Simulation summary

PdTeI (space group P42/mmc), Se substituting for Te, 1 in 8 / WC (remark: doubtful) / electronic density of states near the Fermi level (within about 0.4 eV) 0.486 states/eV per atom
TaMoCN (space group P-3m1) / HSE06 hybrid DFT / electronic density of states near the Fermi level (within about 0.4 eV) 0.213 states/eV per atom
WRu3Ge4 (space group R3) / HSE12s / electronic density of states near the Fermi level (within about 0.4 eV) 0.444 states/eV per atom
ordered AgTe0.5S0.5 (space group Cmc2_1), neutral silver vacancy (V_Ag) (next to 3 Ag, 1 S and 2 Te), 32-atom host supercell / HSE06 hybrid DFT / electronic density of states near the Fermi level (within about 0.4 eV) 0.111 states/eV per atom
B11 TiAu (space group P4/nmm), Cd substituting for Au, 1 in 16 / MS0 / electronic density of states near the Fermi level (within about 0.4 eV) 0.519 states/eV per atom
Ta2Nb2MoP5 (space group P-6m2) / N12 / electronic density of states near the Fermi level (within about 0.4 eV) 0.317 states/eV per atom
ZrTiSn2S8 (space group P2/m), bromine-for-sulfur substitution (Br_S) (next to 2 Sn and 1 Ti), sublattice concentration 1/16 / mBEEF / electronic density of states near the Fermi level (within about 0.4 eV) 0.151 states/eV per atom
MgIrZn (space group C2/m), neutral magnesium-on-zinc antisite (Mg_Zn), 36-atom host supercell / r2SCAN+SOC / electronic density of states near the Fermi level (within about 0.4 eV) 0.484 states/eV per atom
Pd7CuAs2 (space group I4/mmm), Pb substituting for As, 1 in 6 / DFT (PBEsol) (remark: doubtful: it relaxed to a cell whose proportions differ from the given one's by over 8%) / electronic density of states near the Fermi level (within about 0.4 eV) 0.494 states/eV per atom
ScPtAu (space group I4mm) / M06-SX (remark: doubtful: differences from other cells or methods may come from unequal k-meshes, smearings or other settings) / electronic density of states near the Fermi level (within about 0.4 eV) 0.350 states/eV per atom
Hf2RhAl3 (space group R-3m), neutral Al-on-Rh antisite, 24-atom cell / DFT (PBEsol) / electronic density of states near the Fermi level (within about 0.4 eV) 0.735 states/eV per atom
ordered Sn0.125Ge0.875 (space group Pm), neutral germanium vacancy (V_Ge) (site 9 of 14), 32-atom host supercell / DFT (PBEsol) (remark: doubtful: a label or description may not fit the structure that was computed) / electronic density of states near the Fermi level (within about 0.4 eV) 0.202 states/eV per atom